Calculations on CdSn2Se2Te (P3m1) ((0001) plane strained biaxially by +3%) with HISS+SOC yield a calculated smallest direct gap of 0.524 eV, an energy relative to the unstrained cell of 12.80 meV/atom and a mean in-plane stress, positive in tension of 2.360 GPa.

Calculations on xenotime-type ScPO4 with DFT-PBEsol yield a mean lattice thermal conductivity at 300 K of 15.62 W/(m K), a lattice thermal conductivity across the c axis at 300 K of 12.93 W/(m K), a lattice thermal conductivity along the c axis at 300 K of 21.00 W/(m K) and a mean lattice thermal conductivity at 300 K with a single isotope of each element of 15.64 W/(m K).

Calculations on Fe2CoPb (F-43m) with AM05 yield a volume of 13.5 Å³/atom.

With DFT-r2SCAN, we obtain for LaYTl2Te2S2 (P2/m) a density of 6.019 g/cm³, a mean distance to the nearest neighbour of 3.027 Å, a lattice constant a of 7.546 Å, a lattice constant b of 4.318 Å, a lattice constant c of 8.424 Å and a β of the conventional cell of 106.1 °.

With DFT-HSE06, we obtain for Na3Ir3Se5S (Cm) a density of 7.415 g/cm³, a mean distance to the nearest neighbour of 2.582 Å, a lattice constant a of 6.522 Å, a lattice constant b of 11.30 Å, a lattice constant c of 6.875 Å and a β of the conventional cell of 108.5 °.

With DFT-r2SCAN, we obtain for CaZnGe (Cmcm) a volume of 21.6 Å³/atom.

With PET-MAD-S 1.6 (machine-learned potential), we obtain for Zn2MgAl2 (I4/mmm) an elastic constant C44 of 29.72 GPa and a Poisson's ratio (Hill average) of 0.335.

Calculations on Mg3AuZn2 (P4/mmm) with DFT-r2SCAN yield a density of states within about 0.2 eV of the Fermi level of 0.269 states/eV per atom, a Drude plasma energy (mean over directions) of 8.130 eV, a Drude plasma energy (in the basal plane) of 8.313 eV, a Drude plasma energy (along c) of 7.750 eV, a resistivity times mean free path, ρλ (mean over directions) of 9.516 10⁻¹⁶ Ω m² and a resistivity times mean free path, ρλ (in the basal plane) of 9.157 10⁻¹⁶ Ω m².

Calculations on rutile RuO2 ((110) plane strained biaxially by -1.5%) with MS1 yield a density of states within about 0.2 eV of the Fermi level of 0.442 states/eV per atom, an energy relative to the unstrained cell of 11.03 meV/atom and a mean in-plane stress, positive in tension of -10.83 GPa.

Calculations on Rb2LuGaBr6 (R-3) with WC yield a formation energy of -1.82 eV/atom.

Calculations on Hg3Pb2Se5 (R3m) with SevenNet-0 (machine-learned potential) yield a formation energy of -0.30 eV/atom.

With DFT-r2SCAN, we obtain for SnPb4S2Se3 (Imm2) a mean distance from Sn to its 6 nearest neighbours of 2.991 Å.